{"compound": "TaNb2Si2", "space_group": "P4/mbm, no. 127", "system": "-0.8% (110) biaxial strain", "method": "DFT (r2SCAN)", "theoretical band gap [eV]": 0.00}
{"compound": "Zr5Ru4In", "space_group": "P4/mmm, no. 123", "system": "uniaxial strain ε = -1.2% along [100]", "method": "mBEEF", "theoretical band gap [eV]": 0.00}